Task: estimate the hybrid DFT (HSE06) result for a Ge atom (bonded to 3 Ge at 2.43 to 2.45 Å; 0.0 Å from the defect's centre; 1.0 Å into the Ge from the interface) at a Ge dangling bond (backed by three Ge) (charge 0; spin moment 1 μB; 1.0 Å into the Ge from the interface) in a stack of GeO2 film on the Ge(111) substrate (remark: one small model of the interface).
Answer: IAO partial charge on Ge in the ground state 0.07 e